First-principles data

Calculations on CsRbSnCl6 (P312) with r²SCAN+rVV10 shifted to the HSE06 gap yield a refractive index perpendicular to the c axis at 589 nm of 1.63 and an index of refraction for c-polarized light (589 nm) of 1.62.

With DFT-r2SCAN, we obtain for TiPt2Au intermetallic (P4/mmm) a formation energy per atom of -0.69 eV per atom.

Calculations on CrNiIr intermetallic (P21/m) with DFT-r2SCAN yield a mean atomic volume of 12.4 A^3/atom.

Calculations on ordered Ba0.75Sr0.25SnO3 (Pmmm) with r²SCAN + spin-orbit coupling yield a VB spin splitting of 0.00 meV, a linear spin-splitting coefficient for holes of 0.00 eV Å, a conduction-band spin splitting of 0.00 meV and a linear spin-splitting coefficient of the conduction band of 0.00 eV Å.